Calculated properties

Q: What does r²SCAN+rVV10 give for Y₆Te₂Se (space group C2/m)?
A: The bulk elastic modulus is 62 GPa.

Task: estimate the r²SCAN result for Au5Zn3 (space group Cmmm).
Answer: mean Bader basin volume V_Bader of Au 19.1 Å^3 and mean Bader basin volume V_Bader of Zn 11.4 Å^3